Computed values

a-In-Zn-O (cation ratio In:Zn = 2:1), O atom (bonded to 3 In; 3.11 Å from the defect) at interstitial H (charge -1; as H on metal; nearest metals Zn at 1.6 Å, Zn at 2.2 Å, Zn at 2.7 Å, In at 2.8 Å and Zn at 3.0 Å) by r2SCAN meta-GGA (remark: such values missed their lab check; a learned potential made the glass; usually not the lowest form at this charge; includes a lasting rearrangement of the glass) -> ¹⁷O quadrupolar coupling constant C_Q 4.85 MHz, EFG tensor asymmetry 0.47
a-In-Zn-O (cation ratio In:Zn = 5:1), O atom (bonded to 4 In; 3.62 Å from the defect) at interstitial H (charge -1; as a hydroxyl; nearest metals Zn at 2.5 Å, Zn at 2.7 Å, In at 2.8 Å, In at 2.8 Å and In at 2.9 Å) by LAK on r2SCAN geometries (remark: such values missed their lab check; a learned potential made the glass; it may ionize in a larger cell; metals trap two of the electrons, and in HSE06 such forms are almost never as stable as charge +1) -> ¹⁷O quadrupolar coupling constant C_Q -1.50 MHz
a-Ga-Zn-O (cation ratio Ga:Zn = 5:1), O atom (bonded to 2 Ga; 1.55 Å from the defect) at interstitial H (charge -1; as a hydroxyl; nearest metals Ga at 2.4 Å, Ga at 2.5 Å, Ga at 2.6 Å, Ga at 2.6 Å and Ga at 2.9 Å) by HSE06 on r2SCAN geometries (remark: such values missed their lab check; a learned potential made the glass; metals trap two of the electrons; includes a lasting rearrangement of the glass) -> ¹⁷O quadrupolar coupling constant C_Q -4.96 MHz
amorphous Ga-Zn oxide (Ga:Zn = 2:1), O atom (bonded to 2 Ga and 1 Zn; 2.55 Å from the defect) at an O vacancy (charge 0; the missing O was bonded to 2 Ga and 1 Zn; nearest metals Ga at 1.5 Å, Ga at 1.5 Å, Zn at 2.3 Å, Ga at 2.9 Å and Ga at 3.3 Å) by r2SCAN meta-GGA (remark: such values missed their lab check; a learned potential made the glass) -> ¹⁷O quadrupolar coupling constant C_Q 5.16 MHz, EFG tensor asymmetry 0.23
amorphous In-Ga-Zn-O (In:Ga:Zn = 10:1:1), O atom (bonded to 3 In; 3.05 Å from the defect) at interstitial H (charge +1; as a hydroxyl; nearest metals Zn at 2.5 Å, In at 2.8 Å, In at 2.9 Å, In at 3.0 Å and In at 3.0 Å) by r2SCAN meta-GGA (remark: such values missed their lab check; a learned potential made the glass; the structure isn't a minimum in HSE06; includes a lasting rearrangement of the glass) -> ¹⁷O quadrupolar coupling constant C_Q 3.50 MHz, EFG tensor asymmetry 0.38
amorphous In-Ga-Zn-O (In:Ga:Zn = 3:2:1), O atom (bonded to 3 In and 1 Ga; 2.53 Å from the defect) at an O vacancy holding one H (charge -1; as H on metal; the missing O was bonded to 2 In and 2 Ga; nearest metals Ga at 1.6 Å, In at 2.1 Å, Ga at 2.2 Å, In at 2.8 Å and Zn at 3.4 Å) by HSE06 on r2SCAN geometries (remark: such values missed their lab check; a learned potential made the glass; it may ionize in a larger cell; metals trap two of the electrons, and in HSE06 such forms are almost never as stable as charge +1) -> ¹⁷O quadrupolar coupling constant C_Q 2.55 MHz
amorphous In-Ga-Zn oxide (In:Ga:Zn = 1:1:2), O atom (neighbours Zn at 1.83 Å (which has 3 O), Ga at 1.86 Å (4 O), Ga at 1.91 Å (4 O); 3.4 Å from the defect) at an O vacancy (charge +2; the missing O was bonded to 2 In and 2 Zn; nearest metals Zn at 1.8 Å, In at 2.3 Å, In at 2.3 Å, Zn at 2.8 Å and Ga at 3.3 Å) by LAK on r2SCAN geometries (remark: such values missed their lab check; a learned potential made the glass) -> ¹⁷O quadrupolar coupling constant C_Q 2.94 MHz, EFG tensor asymmetry 0.43
amorphous In-Ga-Zn oxide (In:Ga:Zn = 2:1:3), O atom (bonded to 2 In and 1 Zn; to 3 In and 1 Zn without the defect; 1.62 Å from the defect) at interstitial H (charge -1; as a hydroxyl; nearest metals Zn at 2.6 Å, Zn at 2.6 Å, In at 2.6 Å, In at 2.8 Å and In at 2.8 Å) by LAK on r2SCAN geometries (remark: such values missed their lab check; a learned potential made the glass; it may ionize in a larger cell; metals trap two of the electrons, and in HSE06 such forms are almost never as stable as charge +1; includes a lasting rearrangement of the glass) -> ¹⁷O quadrupolar coupling constant C_Q 3.25 MHz
amorphous In-Ga oxide (In:Ga = 1:5), O atom (bonded to 4 Ga; 3.66 Å from the defect) at interstitial H (charge -1; as a hydroxyl; nearest metals Ga at 2.2 Å, Ga at 2.4 Å, In at 2.7 Å, In at 3.0 Å and Ga at 3.2 Å) by HSE06 on r2SCAN geometries (remark: such values missed their lab check; a learned potential made the glass; metals trap two of the electrons, and in HSE06 such forms are almost never as stable as charge +1; includes a lasting rearrangement of the glass) -> ¹⁷O quadrupolar coupling constant C_Q -4.25 MHz
amorphous Ga2O3, O atom (bonded to 3 Ga; 2.66 Å from the defect) at an O vacancy (charge 0; the missing O was bonded to 4 Ga; nearest metals Ga at 1.2 Å, Ga at 1.7 Å, Ga at 2.2 Å, Ga at 2.5 Å and Ga at 3.5 Å) by HSE06 on r2SCAN geometries (remark: such values missed their lab check; a learned potential made the glass) -> ¹⁷O quadrupolar coupling constant C_Q 6.25 MHz
a-In-Zn-O (cation ratio In:Zn = 1:5), O atom (neighbours In at 2.01 Å (which has 4 O), Zn at 2.01 Å (4 O), Zn at 2.12 Å (4 O), Zn at 2.27 Å (4 O); 2.29 Å from the defect) at an O vacancy (charge 0; the missing O was bonded to 1 In and 3 Zn; nearest metals Zn at 1.7 Å, Zn at 1.9 Å, Zn at 2.0 Å, In at 2.6 Å and Zn at 3.1 Å) by r2SCAN meta-GGA (remark: such values missed their lab check; a learned potential made the glass; it may ionize in a larger cell) -> ¹⁷O quadrupolar coupling constant C_Q -2.86 MHz, EFG tensor asymmetry 0.56
amorphous In-Ga-Zn-O (In:Ga:Zn = 2:3:1), O atom (bonded to 2 In, 1 Ga and 1 Zn; 3.59 Å from the defect) (the lower in coupling of 2 such) at an O vacancy holding two H (charge +2; as one H on metal and a hydroxyl; the missing O was bonded to 1 In and 2 Ga; nearest metals Ga at 1.9 Å, In at 2.1 Å, Ga at 2.5 Å, In at 3.1 Å and Ga at 3.5 Å) by HSE06 on r2SCAN geometries (remark: such values missed their lab check; a learned potential made the glass) -> ¹⁷O quadrupolar coupling constant C_Q -2.95 MHz
a-In-Ga-O (cation ratio In:Ga = 3:1), O atom (bonded to 2 In and 1 Ga; to 4 In without the defect; 2.30 Å from the defect) at an O vacancy with one H 2.3 Å away (charge -1; as H on metal; the missing O was bonded to 4 In; the metals nearest to the vacant site are Ga at 1.6 Å, In at 2.2 Å, In at 2.3 Å, In at 2.6 Å and In at 3.7 Å) by LAK on r2SCAN geometries (remark: such values missed their lab check; a learned potential made the glass; it may ionize in a larger cell; metals trap two of the electrons, and in HSE06 such forms are almost never as stable as charge +1) -> ¹⁷O quadrupolar coupling constant C_Q 2.87 MHz
amorphous In-Ga-Zn-O (In:Ga:Zn = 4:1:1), O atom (bonded to 3 In and 1 Zn; 2.61 Å from the defect) at an O vacancy holding one H (charge +1; as H on metal; the missing O was bonded to 3 In; nearest metals In at 2.1 Å, In at 2.3 Å, In at 2.5 Å, In at 3.1 Å and In at 3.2 Å) by r2SCAN meta-GGA (remark: such values missed their lab check; a learned potential made the glass) -> ¹⁷O quadrupolar coupling constant C_Q 1.84 MHz, EFG tensor asymmetry 0.79
amorphous In-Ga oxide (In:Ga = 1:2), O atom (bonded to 1 In and 2 Ga; 2.91 Å from the defect) at an O vacancy (charge 0; the missing O was bonded to 3 Ga; nearest metals Ga at 1.6 Å, Ga at 1.7 Å, Ga at 2.3 Å, Ga at 2.9 Å and Ga at 3.1 Å) by r2SCAN meta-GGA (remark: such values missed their lab check; a learned potential made the glass) -> ¹⁷O quadrupolar coupling constant C_Q 5.90 MHz, EFG tensor asymmetry 0.83
a-Ga-Zn-O (cation ratio Ga:Zn = 1:1), O atom (bonded to 2 Ga and 1 Zn; 3.02 Å from the defect) (the lower in coupling of 2 such) at an O vacancy holding two H (charge 0; as two H on metals; the missing O was bonded to 2 Ga and 1 Zn; nearest metals Ga at 1.8 Å, Ga at 2.1 Å, Zn at 2.1 Å, Ga at 3.5 Å and Zn at 3.7 Å) by HSE06 on r2SCAN geometries (remark: such values missed their lab check; a learned potential made the glass) -> ¹⁷O quadrupolar coupling constant C_Q 4.70 MHz
amorphous In-Ga-Zn oxide (In:Ga:Zn = 3:1:1), O atom (bonded to 2 In, 1 Ga and 1 Zn; 3.30 Å from the defect) at interstitial H (charge -1; as H on metal; nearest metals In at 1.8 Å, In at 2.2 Å, In at 2.8 Å, Ga at 3.6 Å and In at 3.6 Å) by HSE06 on r2SCAN geometries (remark: such values missed their lab check; a learned potential made the glass; the structure isn't a minimum in HSE06; usually not the lowest form at this charge; includes a lasting rearrangement of the glass) -> ¹⁷O quadrupolar coupling constant C_Q 2.06 MHz
amorphous In-Zn oxide (In:Zn = 1:2), O atom (bonded to 1 In and 3 Zn; 3.47 Å from the defect) at an O vacancy (charge +2; the missing O was bonded to 1 In and 3 Zn; nearest metals Zn at 1.8 Å, In at 2.5 Å, Zn at 2.5 Å, Zn at 2.6 Å and In at 3.3 Å) by r2SCAN meta-GGA (remark: such values missed their lab check; a learned potential made the glass; includes a lasting rearrangement of the glass) -> ¹⁷O quadrupolar coupling constant C_Q -0.97 MHz, EFG tensor asymmetry 0.85
amorphous In-Ga-Zn-O (In:Ga:Zn = 1:3:6), O atom (bonded to 1 In, 1 Ga and 2 Zn at 1.85 to 2.32 Å), defect-free, quenched sample 7 by LAK on r2SCAN geometries (remark: such values missed their lab check; a learned potential made the glass; the sign means little, as η is near 1) -> ¹⁷O quadrupolar coupling constant C_Q 2.95 MHz
a-In-Ga-O (cation ratio In:Ga = 2:1), O atom (bonded to 3 In and 1 Ga; 2.59 Å from the defect) (the higher in coupling of 2 such) at an O vacancy holding two H (charge 0; as two H on metals; the missing O was bonded to 1 In and 2 Ga; nearest metals Ga at 1.9 Å, Ga at 2.0 Å, In at 2.5 Å, In at 3.1 Å and In at 3.3 Å) by HSE06 on r2SCAN geometries (remark: such values missed their lab check; a learned potential made the glass) -> ¹⁷O quadrupolar coupling constant C_Q 1.51 MHz
a-In-Zn-O (cation ratio In:Zn = 1:1), O atom (bonded to 2 In and 2 Zn; 2.69 Å from the defect) at interstitial H (charge -1; as H on metal; nearest metals Zn at 1.6 Å, In at 2.0 Å, Zn at 2.4 Å, Zn at 2.7 Å and Zn at 3.1 Å) by HSE06 on r2SCAN geometries (remark: such values missed their lab check; a learned potential made the glass; usually not the lowest form at this charge; includes a lasting rearrangement of the glass) -> ¹⁷O quadrupolar coupling constant C_Q -0.62 MHz
amorphous In-Ga-Zn-O (In:Ga:Zn = 1:2:1), O atom (bonded to 2 In and 1 Ga at 1.87 to 2.17 Å), defect-free, quenched sample 7 by LAK on r2SCAN geometries (remark: such values missed their lab check; a learned potential made the glass) -> ¹⁷O quadrupolar coupling constant C_Q 5.68 MHz
amorphous In-Ga-Zn-O (In:Ga:Zn = 1:4:1), O atom (bonded to 2 Ga and 1 Zn; 3.75 Å from the defect) at an O vacancy holding one H (charge +1; as H on metal; the missing O was bonded to 1 In and 2 Ga; nearest metals Ga at 2.0 Å, In at 2.1 Å, Ga at 2.2 Å, Ga at 3.1 Å and In at 3.6 Å) by LAK on r2SCAN geometries (remark: such values missed their lab check; a learned potential made the glass) -> ¹⁷O quadrupolar coupling constant C_Q 5.68 MHz
a-In-Ga-O (cation ratio In:Ga = 1:1), O atom (bonded to 2 In and 2 Ga at 1.89 to 2.31 Å), defect-free, quenched sample 8 by LAK on r2SCAN geometries (remark: such values missed their lab check; a learned potential made the glass; the sign means little, as η is near 1) -> ¹⁷O quadrupolar coupling constant C_Q 2.90 MHz
a-Ga-Zn-O (cation ratio Ga:Zn = 1:5), O atom (bonded to 1 Ga and 3 Zn; 3.39 Å from the defect) at interstitial H (charge +1; as a hydroxyl; nearest metals Zn at 2.4 Å, Zn at 2.6 Å, Zn at 3.1 Å, Ga at 3.1 Å and Zn at 3.1 Å) by r2SCAN meta-GGA (remark: such values missed their lab check; a learned potential made the glass; the sign means little, as η is near 1) -> ¹⁷O quadrupolar coupling constant C_Q 3.18 MHz, EFG tensor asymmetry 0.92
non-crystalline InGaZnO₄, O atom (neighbours Ga at 1.83 Å (which has 4 O), In at 2.18 Å (6 O), In at 2.21 Å (6 O); 3.71 Å from the defect) at an O vacancy with one H 2.3 Å away (charge -1; as H on metal; the missing O was bonded to 1 In and 2 Ga; the metals nearest to the vacant site are Ga at 1.5 Å, Zn at 1.6 Å, Zn at 2.3 Å, Ga at 2.5 Å and Ga at 3.0 Å) by r2SCAN meta-GGA (remark: such values missed their lab check; a learned potential made the glass; metals trap two of the electrons, and in HSE06 such forms are almost never as stable as charge +1) -> ¹⁷O quadrupolar coupling constant C_Q 4.79 MHz, EFG tensor asymmetry 0.39
a-In-Zn-O (cation ratio In:Zn = 1:3), O atom (bonded to 3 In and 2 Zn; to 2 In and 2 Zn without the defect; 3.72 Å from the defect) at an O vacancy with one H 3.4 Å away (charge -1; as H on metal; the missing O was bonded to 3 In and 1 Zn; the metals nearest to the vacant site are In at 1.7 Å, Zn at 2.0 Å, Zn at 2.2 Å, Zn at 2.7 Å and Zn at 3.0 Å) by HSE06 on r2SCAN geometries (remark: such values missed their lab check; a learned potential made the glass; it may ionize in a larger cell; metals trap two of the electrons, and in HSE06 such forms are almost never as stable as charge +1) -> ¹⁷O quadrupolar coupling constant C_Q -1.44 MHz